Calculated properties

We ran ωB97M-V/SMD//B3LYP-D4 on the second transition state in the aqueous cleavage of the Si-O bond of Si(OH)2-O in the ring Si(OH)2O(SiH2O)4 (a cluster model of SiO2) by H2PO4⁻ (3 further explicit waters, etchant at 1 mol/L, associative path; at this point: Si-O breaks and H transfer) and found that its Si-O Wiberg bond order (bond to the leaving group) is 0.38, its IAO-derived charge of the silicon center is 1.86 e and its IAO atomic charge on the departing O atom is -0.91 e.